First-principles data

1. SrGa2P2 (P63/mmc): r2SCAN rms vibrational amplitude of strontium along a single axis at T = 0 K 0.042 Å, rms vibrational amplitude of gallium along a single axis at T = 0 K 0.043 Å, rms vibrational amplitude of phosphorus along a single axis at T = 0 K 0.049 Å
2. pakhomovskyite (Co3(PO4)2·8H2O): r2SCAN+U+rVV10 closest H–O contact distance 0.98 Å, closest P–O contact distance 1.54 Å, closest Co–O contact distance 2.02 Å